Simulation summary

crystal, symmetry, case, theory, theoretical band gap [eV], experimental value
orthorhombic LaTiO3, Pnma, -, PBE, 0.00, "band gap = 0.2 eV (orthorhombic perovskite, Pbnm)"
rutile (TiO₂), -, biaxially strained by -2.4% in the (100) plane, r2SCAN0, 4.53, "unstrained TiO2 (rutile, P42/mnm): band gap = 3.0 eV"